Within PBE0-D3(BJ)/SMD//B3LYP-D4, the aq. reaction producing SiF(OH)₂(OOH) + SiH₃(OH) from H₂O₂ + SiF(OH)₂(OSiH₃) (1 molar in pure water, molecules treated as undissociated, explicit solvent omitted) (remark: checked against only a few measurements) is found to have a reaction free energy at 25 °C of 35.3 kJ mol⁻¹.
the aq. reaction producing GeFCl₃ + GeH₃(OH) from HF + GeCl₃(OGeH₃) (1 molar in pure water, molecules treated as undissociated, explicit solvent omitted) was studied in PBE0-D3(BJ)/SMD//B3LYP-D4 (remark: checked against only a few measurements; the continuum hydrates HF too weakly), where its reaction free energy at 25 °C equals 1.0 kJ mol⁻¹.
Within ωB97M-V/SMD//B3LYP-D4, the aqueous reaction Si(OCH3)3(CH2OC(O)(CH2CH2CH3)) + H2O → Si(OH)(OCH3)2(CH2OC(O)(CH2CH2CH3)) + CH3OH (1 molar in pure water, molecules treated as undissociated, explicit solvent omitted) (remark: checked against only a few measurements) is found to have a reaction free energy at 25 °C of -14.1 kJ mol⁻¹ and an electronic reaction energy of -5.3 kJ mol⁻¹.
the aqueous reaction Si(OH)2(OSiH3)(CH=CH2) + HF → SiF(OH)2(CH=CH2) + SiH3(OH) (1 molar in pure water, molecules treated as undissociated, explicit solvent omitted) was studied in LC-ωPBE-D3(BJ)/SMD//B3LYP-D4 (remark: checked against only a few measurements; the continuum hydrates HF too weakly), where its reaction free energy at 25 °C equals -28.5 kJ mol⁻¹.